Calculated properties

## monoclinic AgTl₂CrCl₆ (C2/m)
r2SCAN results
highest spin magnetic moment among all atomic sites: 2.839 μ_B